Within r2SCAN meta-GGA, Sc2CrReCSi2 (P1) is found to have a DOS near E_F (about ±0.4 eV) of 0.530 states/eV per atom.
Within DFT (PBEsol), In₃Ir₂Sc₃ (P6̄2m) is found to have a compression modulus of 110 GPa.
a (100)-oriented Ge₅Si surface (P2₁) (film thickness: 11.8 Å, termination: H) was studied in HSE06 hybrid DFT, where its E_vac − E_VBM equals 5.2 eV.
A (110) film of Mg2AuAg (about 9 Å thick, with Cd for the outermost Ag) was studied in HSEsol (remark: doubtful: the k-mesh, or the interpolation on it, may be too coarse), where its work function Φ equals 4.2 eV.